Calculated properties

Formula	Symmetry	Case	Method	Remark	Highest optical phonon frequency at Γ [cm-1]
SnSi6C	Pm	ε_biax = -2.25% in the (100) plane, all other strains zero	PET-OMat-S (machine-learned potential)	without LO-TO splitting	739
ZrCuIn2	P4/mmm	-	r2SCAN	without LO-TO splitting	221